Calculated properties

[one-shot HSE06 on r²SCAN+rVV10 orbitals and geometries] free film of α-PbO2-type (Pbcn) GeO2, Δμ(H2O) of -1.0 eV w.r.t. an isolated water molecule at 0 K, bulk and surface contributions only (remark: the same calculation in r2SCAN+rVV10 missed its lab check; rough under about 2 nm): thickness below which it is more stable than the rutile (P42/mnm) phase (at that phase's density) = 0.61 nm